Compound & System & Method & Remark & Result \\
\hline
methylated amorphous SiO$_{2}$ with 2.8 Si-CH$_{3}$/nm² and 1.4 OH/nm² (model of SiOCH) & bis(ethylcyclopentadienyl)ruthenium adsorbed on a full inhibitor layer of (dimethylamino)dimethyl(octyl)silane (bound by SiMe2(nOct)(NMe2) + H* → SiC10H23* + C2H7N; 0.7 per nm²), 1.45 nm² periodic slab model & r²SCAN+rVV10 & one patch of a glass that a learned potential made; the slab may have a lower form & interatomic distance of the closest molecule–inhibitor hydrogen–hydrogen pair 2.16 angstrom; height of the precursor's Ru relative to the undisturbed layer's topmost non-H atom 1.8 angstrom; q$_{Bader}$ of the adsorbed molecule 0.02 e \\
bare (110) face of molybdenum & bis(tert-butylimido)bis(dimethylamido)molybdenum adsorbed on a full inhibitor layer of pyridine (bound by pyridine → C5H4N* + ½ H2; 4.6 per nm²), 1.54 nm² periodic slab model & r²SCAN+rVV10 & - & interatomic distance of the closest molecule–inhibitor hydrogen–hydrogen pair 2.24 angstrom; height of the precursor's Mo relative to the undisturbed layer's topmost non-H atom 3.8 angstrom; q$_{Bader}$ of the adsorbed molecule 0.00 e \\
Cu2O(100) with 5.6 bridging OH per nm² (a model of copper's native oxide) & tricarbonyl(trimethylenemethane)ruthenium adsorbed on a full inhibitor layer of butylphosphonic acid (bound by BuPO3H2 + OH* → PC4H10O3* + H2O; 5.6 per nm²), 1.43 nm² cell & r²SCAN+rVV10 & - & interatomic distance of the closest molecule–inhibitor hydrogen–hydrogen pair 2.29 angstrom; height of the precursor's Ru relative to the undisturbed layer's topmost non-H atom 3.8 angstrom; q$_{Bader}$ of the adsorbed molecule -0.01 e \\
bare Cu(111) & (cyclopentadienyl)tris(dimethylamido)hafnium adsorbed on a full inhibitor layer of aniline (bound by aniline → C6H6N* + ½ H2; 5.4 per nm²), 1.48 nm² cell & r²SCAN+rVV10 & - & interatomic distance of the closest molecule–inhibitor hydrogen–hydrogen pair 2.17 angstrom; height of the precursor's Hf relative to the undisturbed layer's topmost non-H atom 4.2 angstrom; q$_{Bader}$ of the adsorbed molecule 0.00 e \\
bare (110) face of tungsten & tetrakis(ethylmethylamido)hafnium adsorbed on a full inhibitor layer of acetic acid (bound by AcOH → C2H3O2* + ½ H2; 7.4 per nm²), 1.48 nm² periodic slab model & r²SCAN+rVV10 & - & interatomic distance of the closest molecule–inhibitor hydrogen–hydrogen pair 2.24 angstrom; height of the precursor's Hf relative to the undisturbed layer's topmost non-H atom 4.6 angstrom; q$_{Bader}$ of the adsorbed molecule 0.01 e \\
bare (0001) face of ruthenium & tetrakis(ethylmethylamido)hafnium adsorbed on a full inhibitor layer of trimethoxy(propyl)silane (bound by Si(nPr)(OMe)3 → SiC6H15O3* + ½ H2; 1.9 per nm²), 1.57 nm² periodic slab model & r²SCAN+rVV10 & - & interatomic distance of the closest molecule–inhibitor hydrogen–hydrogen pair 2.24 angstrom; height of the precursor's Hf relative to the undisturbed layer's topmost non-H atom 2.3 angstrom; q$_{Bader}$ of the adsorbed molecule 0.01 e \\
disordered RuO$_{2}$ layer on Ru(0001), with 3.8 OH per nm² (a model of ruthenium's native oxide) & tricarbonyl(trimethylenemethane)ruthenium adsorbed on a full inhibitor layer of butanethiol (bound by BuSH + OH* → C4H9S* + H2O; 3.8 per nm²), 1.57 nm² periodic slab model & r²SCAN+rVV10 & one patch of a glass that a learned potential made & interatomic distance of the closest molecule–inhibitor hydrogen–hydrogen pair 2.16 angstrom; height of the precursor's Ru relative to the undisturbed layer's topmost non-H atom 0.5 angstrom; q$_{Bader}$ of the adsorbed molecule -0.01 e \\
TiN(100) (clean surface) & bis(ethylcyclopentadienyl)ruthenium adsorbed on a full inhibitor layer of benzenethiol (bound by PhSH → C6H5S* + ½ H2; 2.8 per nm²), less one molecule per cell,, 1.78 nm² periodic slab model & r²SCAN+rVV10 & its electronic state is in doubt & interatomic distance of the closest molecule–inhibitor hydrogen–hydrogen pair 2.00 angstrom; height of the precursor's Ru relative to the undisturbed layer's topmost non-H atom 2.1 angstrom; q$_{Bader}$ of the adsorbed molecule 0.01 e \\
bare (0001) face of cobalt & tetrakis(dimethylamido)hafnium adsorbed on a full inhibitor layer of butanethiol (bound by BuSH → C4H9S* + ½ H2; 6.1 per nm²), 1.47 nm² periodic slab model & r²SCAN+rVV10 & - & interatomic distance of the closest molecule–inhibitor hydrogen–hydrogen pair 2.28 angstrom; height of the precursor's Hf relative to the undisturbed layer's topmost non-H atom 4.0 angstrom; q$_{Bader}$ of the adsorbed molecule 0.01 e \\
a-Ta$_{2}$O$_{5}$ with a surface OH coverage of 4.7 per nm² & bis(ethylcyclopentadienyl)ruthenium adsorbed on a full inhibitor layer of butylphosphonic acid (bound by BuPO3H2 + OH* → PC4H10O3* + H2O; 4.7 per nm²), less one molecule per cell,, 1.27 nm² periodic slab model & r²SCAN+rVV10 & one patch of a glass that a learned potential made; the reference layer relaxed to a lower form; the slab has a lower form & interatomic distance of the closest molecule–inhibitor hydrogen–hydrogen pair 2.00 angstrom; height of the precursor's Ru relative to the undisturbed layer's topmost non-H atom 1.0 angstrom; q$_{Bader}$ of the adsorbed molecule 0.01 e \\
amorphous Al2O3 with 7.2 OH per nm² & dicarbonyl(methylcyclopentadienyl)(nitrosyl)molybdenum adsorbed on a full inhibitor layer of acetylacetone (enol) (bound by Hacac + OH* → C5H7O2* + H2O; 3.6 per nm²), less one molecule per cell,, 1.11 nm² cell & r²SCAN+rVV10 & one patch of a glass that a learned potential made; the slab has a lower form & interatomic distance of the closest molecule–inhibitor hydrogen–hydrogen pair 2.18 angstrom; height of the precursor's Mo relative to the undisturbed layer's topmost non-H atom 1.8 angstrom; q$_{Bader}$ of the adsorbed molecule -0.01 e \\
bare C54-TiSi2(001) & tetrakis(dimethylamido)hafnium adsorbed on a full inhibitor layer of acetylacetone (enol) (bound by Hacac → C5H7O2* + H*; 2.6 per nm²), 1.57 nm² cell & r²SCAN+rVV10 & the slab has a lower form & interatomic distance of the closest molecule–inhibitor hydrogen–hydrogen pair 2.15 angstrom; height of the precursor's Hf relative to the undisturbed layer's topmost non-H atom 3.2 angstrom; q$_{Bader}$ of the adsorbed molecule 0.01 e \\
bare (111) face of platinum & tetrakis(dimethylamido)hafnium adsorbed on a full inhibitor layer of 3-hexyne (bound by hexyne → C6H9* + ½ H2; 3.0 per nm²), 1.67 nm² periodic slab model & r²SCAN+rVV10 & - & interatomic distance of the closest molecule–inhibitor hydrogen–hydrogen pair 2.07 angstrom; height of the precursor's Hf relative to the undisturbed layer's topmost non-H atom 3.0 angstrom; q$_{Bader}$ of the adsorbed molecule 0.01 e \\
a-HfO$_{2}$ with a surface OH coverage of 6.7 per nm² & bis(cyclopentadienyl)dimethylhafnium adsorbed on a full inhibitor layer of trimethoxy(propyl)silane (bound by Si(nPr)(OMe)3 + H* → SiC5H13O2* + CH4O; 2.5 per nm²), 1.19 nm² periodic slab model & r²SCAN+rVV10 & one patch of a glass that a learned potential made & interatomic distance of the closest molecule–inhibitor hydrogen–hydrogen pair 2.21 angstrom; height of the precursor's Hf relative to the undisturbed layer's topmost non-H atom 1.9 angstrom; q$_{Bader}$ of the adsorbed molecule -0.01 e \\
hydroxylated ZrO$_{2}$($\bar{1}$11) in the monoclinic phase, with 4.5 bridging OH/nm² & tetrakis(dimethylamido)hafnium adsorbed on a full inhibitor layer of trimethoxy(propyl)silane (bound by Si(nPr)(OMe)3 + H* → SiC5H13O2* + CH4O; 2.3 per nm²), 1.33 nm² periodic slab model & r²SCAN+rVV10 & - & interatomic distance of the closest molecule–inhibitor hydrogen–hydrogen pair 1.96 angstrom; height of the precursor's Hf relative to the undisturbed layer's topmost non-H atom 2.2 angstrom; q$_{Bader}$ of the adsorbed molecule 0.01 e \\